DFT results

compound, symmetry, method, bulk elastic modulus [GPa]
Fe3Co9Si4, Pm-3m, DFT (r2SCAN), 238
Ni6LiO7, C2/m, DFT (r2SCAN), 200